compound & space group & method & result \\
\hline
Nb2NiS5 & Cmcm & r²SCAN+rVV10 & mean Bader charge (Ni) 0.27 e; mean Bader charge (Nb) 1.91 e; mean Bader charge (S) -0.82 e \\
C$_{19}$H$_{16}$N$_{2}$O$_{2}$ & No. 2 & r²SCAN+rVV10 & formation energy -0.07 eV per atom \\